Simulation summary

Calculations on hydrogen displaced off-center from the silicon lattice site in MoSi₂ (molybdenum silicide) [I4/mmm, #139] with PBEsol + defect scattering theory (remark: not checked against measurements; only the initial slope, as a whole at.% may add far less; may not be converged with the cell's size) yield a residual resistivity in the dilute limit (averaged over directions) of 120 μΩ cm per at.%.